According to r²SCAN+rVV10, the reaction O-Si(SiCl3)Cl2* + tBuOH → O-Si(SiCl3)Cl(OtBu)* + HCl (co-reactant's ligand exchange; following O-H* + Si2Cl6 → O-Si(SiCl3)Cl2* + HCl; the grafted Si is bonded to one O of the surface; SiCl3 = trichlorosilyl) on α-cristobalite SiO2(101) with 4.9 single silanols per nm² (1.63 nm² cell) has a highest occupied level of the slab relative to the vacuum level before the reaction of -7.78 eV, a vacuum-referenced LUMO level of the slab prior to the reaction of -1.76 eV, an E_HOMO − E_vac of the slab after the reaction step with any gaseous product removed of -7.29 eV and a post-reaction slab LUMO (vs. vacuum, any volatile product removed) of -1.46 eV.